DFT results

HSE06 on r²SCAN+rVV10 geometries predicts that Pca2₁ Hf0.5Zr0.5O2 with Gd on 12.5% and Nb on 12.5% of the cation sites (no applied stress, one quasirandom Hf12Zr12Gd4Nb4O64 supercell, lowest-energy route found for polarity inversion of 32 f.u., path unconstrained) (remark: not checked against measurements) has a polarization switching barrier of 5.4 meV per formula unit.

LDA predicts that Ge-alloyed polar Pca2₁ Hf0.5Zr0.5O2 with Ge on 6.25% of cation sites (biaxially strained (0%) (001) film, single Hf15Zr15Ge2O64 SQS, coherent polarization reversal, O-crossing path through Pbcm (cation planes traversed)) (remark: not checked against measurements) has a polarization switching barrier of 152.6 meV per formula unit, a total energy change on polarization reversal with the dopant configuration frozen of 1.2 meV per formula unit and a spontaneous polarisation along c, taken as half the switched charge of 75.1 μC cm⁻².

r²SCAN+rVV10 gives wurtzite AlN with Lu on 33.3% of the cation sites ((0001) film at -2% biaxial strain, one quasi-random Al32Lu16N48 cell, uniform polarization reversal through the layered hexagonal structure) (remark: not checked against measurements) a polarization switching barrier of 457.9 meV per formula unit, a total energy change on polarization reversal with the dopant configuration frozen of 2.8 meV per formula unit and a spontaneous polarisation along c, taken as half the switched charge of 120.8 μC cm⁻².

PBEsol gives polar Pca2₁ HfO2 containing Ba on 3.12% of cation sites together with compensating O-site vacancies on 1.56% of O sites (stress-free, one Hf31BaO63 SQS, homogeneous ferroelectric reversal, oxygen shifting across the cation planes via the Pbcm phase) (remark: not checked against measurements) a polarization switching barrier of 157.8 meV per formula unit, a total energy change on polarization reversal with the dopant configuration frozen of -0.1 meV per formula unit and a spontaneous polarisation along c, taken as half the switched charge of 64.9 μC cm⁻².

r2SCAN gives wurtzite Al0.67Sc0.33N with Zn on 6.25% of the cation sites and compensating vacancies on 2.08% of the N sites (stress-free, one quasi-random Al29Sc16Zn3N47 cell, lowest unconstrained path found for polarization reversal in 48 formula units) (remark: not checked against measurements) a polarization switching barrier of 59.9 meV per formula unit.

HSE06 on r²SCAN+rVV10 geometries predicts that Y-doped wurtzite Al0.67Sc0.33N with Y on 16.7% of cation sites (fully relaxed, one Al24Sc16Y8N48 SQS, uniform switching through the layered hexagonal (P6_3/mmc) structure) (remark: not checked against measurements) has a polarization switching barrier of 85.6 meV per formula unit.

HSE06 on r²SCAN+rVV10 geometries predicts that Sr-doped wurtzite ZnO with Sr on 4.17% of cation sites (fully relaxed, one Zn46Sr2O48 SQS, uniform switching through the layered hexagonal (P6_3/mmc) structure) (remark: not checked against measurements) has a polarization switching barrier of 137.6 meV per formula unit.

HSE06 on r²SCAN+rVV10 geometries gives wurtzite-structure GaN containing 12.5 at.% zinc and 12.5 at.% hafnium relative to total cations (fully relaxed, one Ga36Zn6Hf6N48 SQS, uniform switching through the layered hexagonal (P6_3/mmc) structure) (remark: not checked against measurements) a polarization switching barrier of 314.0 meV per formula unit.

r2SCAN gives polar Pca2₁ HfO2 containing Sr on 3.12% of cation sites together with compensating O-site vacancies on 1.56% of O sites (biaxially strained (0%) (001) film, single Hf31SrO63 SQS, coherent polarization reversal, O-crossing path through Pbcm (cation planes traversed)) (remark: not checked against measurements) a polarization switching barrier of 175.2 meV per formula unit, a total energy change on polarization reversal with the dopant configuration frozen of -0.1 meV per formula unit and a spontaneous polarisation along c, taken as half the switched charge of 67.1 μC cm⁻².

r2SCAN predicts that w-GaN:Sc with Sc at 50% of cation sites, located in every other (0001) cation plane (unstressed, Ga24Sc24N48 simulation cell, collective (uniform) polarization switching through a layered hexagonal intermediate structure) (remark: not checked against measurements) has a polarization switching barrier of 115.4 meV per formula unit and a total energy change on polarization reversal with the dopant configuration frozen of 0.1 meV per formula unit.

r²SCAN+rVV10 gives wurtzite GaN with Y on 33.3% of the cation sites ((0001) film at +3% biaxial strain, one quasi-random Ga32Y16N48 cell, uniform polarization reversal through the layered hexagonal structure) (remark: not checked against measurements) a polarization switching barrier of 220.6 meV per formula unit and a total energy change on polarization reversal with the dopant configuration frozen of -0.4 meV per formula unit.

HSE06 on r²SCAN+rVV10 geometries gives polar Pca2₁ HfO2 containing Mg on 6.25% of cation sites together with compensating O-site vacancies on 3.12% of O sites (stress-free, one SQS (Hf30Mg2O62), homogeneous switching, polar layers become spacers and spacers become polar) (remark: not checked against measurements; may be too low, as this method's own top may lie elsewhere; another path to the same state is lower) a polarization switching barrier of 74.4 meV per formula unit.

HSE06 on r²SCAN+rVV10 geometries predicts that wurtzite-structure AlN containing 12.5 at.% magnesium and 12.5 at.% tin relative to total cations (no applied stress, one quasirandom Al36Mg6Sn6N48 supercell, lowest-energy route found for polarity inversion of 48 f.u., path unconstrained) (remark: not checked against measurements) has a polarization switching barrier of 71.6 meV per formula unit.

HSE06 on r²SCAN+rVV10 geometries gives Lu-doped wurtzite AlN with Lu on 16.7% of cation sites (uniform switching path through layered-hexagonal, (0001) film, ε_biax = +1%, one quasirandom Al40Lu8N48 cell) (remark: not checked against measurements) a polarization switching barrier of 320.3 meV per formula unit.

r²SCAN+rVV10 predicts that polar orthorhombic (Pca21) Hf0.5Zr0.5O2 with Ga on 6.25% of the cation sites and F on 3.12% of the anion sites (no applied stress, one quasirandom Hf15Zr15Ga2O62F2 supercell, lowest-energy route found for polarity inversion of 32 f.u., path unconstrained) (remark: not checked against measurements) has a polarization switching barrier of 44.3 meV per formula unit.

HSE06 on r²SCAN+rVV10 geometries predicts that Pca2₁ ZrO2 with Lu on 6.25% and Nb on 6.25% of the cation sites (stress-free, one Zr28Lu2Nb2O64 SQS, homogeneous ferroelectric reversal, oxygen shifting across the cation planes via the Pbcm phase) (remark: not checked against measurements) has a polarization switching barrier of 157.1 meV per formula unit.

PBEsol gives polar orthorhombic (Pca21) Hf0.5Zr0.5O2 with Al on 6.25% of the cation sites, Ge on 3.12% of the cation sites and compensating vacancies on 1.56% of the O sites (stress-free, one quasi-random Zr15Hf14Al2GeO63 cell, uniform polarization reversal with oxygen crossing the cation planes, through Pbcm) (remark: not checked against measurements) a polarization switching barrier of 157.2 meV per formula unit, a total energy change on polarization reversal with the dopant configuration frozen of 13.0 meV per formula unit and a spontaneous polarisation along c, taken as half the switched charge of 77.2 μC cm⁻².

r2SCAN predicts that polar orthorhombic HfO2 (space group Pca2₁) ((111) film, biaxial strain ε = -1%, uniform switching, tetragonal pathway) (remark: not checked against measurements) has a polarization switching barrier of 81.7 meV per formula unit and a spontaneous polarisation along c, taken as half the switched charge of 54.2 μC cm⁻².

PBEsol predicts that Pca2₁ ZrO2 with In on 3.12% and Nb on 3.12% of the cation sites (no applied stress, one quasirandom Zr30InNbO64 supercell, lowest-energy route found for polarity inversion of 32 f.u., path unconstrained) (remark: not checked against measurements) has a polarization switching barrier of 35.9 meV per formula unit.

PBEsol predicts that Ti-substituted wurtzite GaN (cation-site fraction 12.5%) with compensating cation vacancies (cation-site fraction 4.17%) (no applied stress, one quasirandom Ga40Ti6N48 supercell, lowest-energy route found for polarity inversion of 48 f.u., path unconstrained) (remark: not checked against measurements) has a polarization switching barrier of 100.2 meV per formula unit.

LDA gives Ge-doped o-ZrO2 (Pca2₁) at 12.5% cation substitution with clustered dopants (Zr28Ge4O64 cell at zero stress, coherent polarization reversal via the tetragonal structure) (remark: not checked against measurements) a polarization switching barrier of 25.1 meV per formula unit, a total energy change on polarization reversal with the dopant configuration frozen of -0.1 meV per formula unit and a spontaneous polarisation along c, taken as half the switched charge of 40.6 μC cm⁻².

PBEsol predicts that polar Pca2₁ Hf0.5Zr0.5O2 containing Y on 12.5% of cation sites together with compensating O-site vacancies on 3.12% of O sites (no applied stress, one quasirandom Hf14Zr14Y4O62 supercell, lowest-energy route found for polarity inversion of 32 f.u., path unconstrained) (remark: not checked against measurements) has a polarization switching barrier of 62.8 meV per formula unit.

LDA predicts that wurtzite-structure AlN containing 25 at.% magnesium and 12.5 at.% tantalum relative to total cations (uniform switching path through layered-hexagonal, (0001) film, ε_biax = +3%, one quasirandom Al30Mg12Ta6N48 cell) (remark: not checked against measurements) has a polarization switching barrier of 19.2 meV per formula unit, a total energy change on polarization reversal with the dopant configuration frozen of -2.3 meV per formula unit and a spontaneous polarisation along c, taken as half the switched charge of 95.8 μC cm⁻².

r²SCAN+rVV10 predicts that Lu-doped wurtzite GaN with Lu on 8.33% of cation sites ((0001) film under -1% biaxial strain, one quasirandom Ga44Lu4N48 supercell, lowest of the unconstrained polarization-reversal paths found, 48 f.u. reversed) (remark: not checked against measurements) has a polarization switching barrier of 112.2 meV per formula unit.

LDA predicts that polar orthorhombic (Pca21) Hf0.5Zr0.5O2 with Sm on 6.25% of the cation sites and compensating vacancies on 1.56% of the O sites (stress-free, one quasi-random Hf15Zr15Sm2O63 cell, lowest unconstrained path found for polarization reversal in 32 formula units) (remark: not checked against measurements) has a polarization switching barrier of 35.4 meV per formula unit.

r2SCAN gives wurtzite-structure AlN containing 8.33 at.% calcium and 8.33 at.% silicon relative to total cations ((0001) film under -1% biaxial strain, one quasirandom Al40Ca4Si4N48 supercell, lowest of the unconstrained polarization-reversal paths found, 48 f.u. reversed) (remark: not checked against measurements) a polarization switching barrier of 80.1 meV per formula unit.

r2SCAN predicts that Ga-doped wurtzite AlN with Ga on 16.7% of cation sites (fully relaxed, one Al40Ga8N48 SQS, uniform switching through the layered hexagonal (P6_3/mmc) structure) (remark: not checked against measurements) has a polarization switching barrier of 299.1 meV per formula unit and a total energy change on polarization reversal with the dopant configuration frozen of 0.0 meV per formula unit.

HSE06 on r²SCAN+rVV10 geometries predicts that Sn-alloyed polar Pca2₁ HfO2 with Sn on 6.25% of cation sites (stress-free, one SQS (Hf30Sn2O64), homogeneous switching, polar layers become spacers and spacers become polar) (remark: not checked against measurements; may be too low, as this method's own top may lie elsewhere) has a polarization switching barrier of 25.8 meV per formula unit.

r²SCAN+rVV10 predicts that wurtzite GaN with La on 16.7% of the cation sites ((0001) film at +1% biaxial strain, one quasi-random Ga40La8N48 cell, lowest unconstrained path found for polarization reversal in 48 formula units) (remark: not checked against measurements) has a polarization switching barrier of 64.9 meV per formula unit.

r²SCAN+rVV10 predicts that polar Pca2₁ ZrO2 containing Y on 6.25% of cation sites together with compensating O-site vacancies on 1.56% of O sites ((111) film under -1% biaxial strain, one quasirandom Zr30Y2O63 supercell, lowest of the unconstrained polarization-reversal paths found, 32 f.u. reversed) (remark: not checked against measurements) has a polarization switching barrier of 28.5 meV per formula unit.

PBEsol predicts that Si-alloyed polar Pca2₁ HfO2 with Si on 6.25% of cation sites (biaxially strained (0%) (001) film, single Hf30Si2O64 SQS, coherent polarization reversal, O-crossing path through Pbcm (cation planes traversed)) (remark: not checked against measurements) has a polarization switching barrier of 200.1 meV per formula unit, a total energy change on polarization reversal with the dopant configuration frozen of 0.3 meV per formula unit and a spontaneous polarisation along c, taken as half the switched charge of 80.5 μC cm⁻².

r2SCAN gives polar Pca2₁ ZrO2 containing Mg on 3.12% of cation sites together with compensating O-site vacancies on 1.56% of O sites (biaxially strained (+3%) (111) film, single Zr31MgO63 SQS, coherent polarization reversal, O-crossing path through Pbcm (cation planes traversed)) (remark: not checked against measurements; the polar phase is strongly distorted) a polarization switching barrier of 160.2 meV per formula unit, a total energy change on polarization reversal with the dopant configuration frozen of -5.1 meV per formula unit and a spontaneous polarisation along c, taken as half the switched charge of 78.0 μC cm⁻².